| Formula | Symmetry | Functional | Theoretical lowest direct bandgap [eV] |
|---|---|---|---|
| CaMgSe2 | R-3m | WC | 2.522 |